Simulation summary

We ran harmonic transition-state theory on optB88-vdW//rev-vdW-DF2 on the reaction Pt(CH3)(cod)* → Pt(cod)* + CH3* on Si-terminated PtSi(011) (axes b < a < c) (cod: 1,5-cyclooctadiene) (remark: the same calculation in rev-vdW-DF2 missed its lab check on barriers) and found that its 200 °C forward rate constant, log10(k/s⁻¹) is 8.3, its 300 °C forward rate constant, log10(k/s⁻¹) is 9.0, its 400 °C forward rate constant, log10(k/s⁻¹) is 9.5 and its log10 of the reverse rate constant in s⁻¹ at 300 °C, per site at unit coverages is -3.6.

When the Sc–I pair (neutral atoms, isolated) (lowest electronic state found, spin-unrestricted) is calculated with scalar-relativistic MP2 (remark: unlike r2SCAN's), the net number of unpaired spins at a separation of 1.5 Å is 0.00, the net number of unpaired spins at a separation of 1.6 Å is 0.00 and the net number of unpaired spins at a separation of 2.2 Å is 0.00.

When the formation of [In(C3H6NO2)(H2O)4]²⁺ and 2 H2O from [In(H2O)6]³⁺ and C3H6NO2⁻ in aqueous solution (ligand, in any protonation state: L-alaninate) is calculated with ωB97M-V/SMD//B3LYP-D4 with 12 explicit outer waters plus a DLPNO-CCSD(T) correction found without them (remark: the same calculation in ωB97M-V/SMD missed its lab check; the method's mean absolute error on like measurements is 2.3 log units), the lg K for complex formation at 25 °C is 10.0.

When Si vacancy in Ta2Si in I4/mcm is calculated with PBEsol + defect scattering theory (remark: not checked against measurements; spin-orbit coupling would change it), the direction-averaged residual resistivity per atomic percent in the dilute limit is 28.8 μΩ cm per at.%.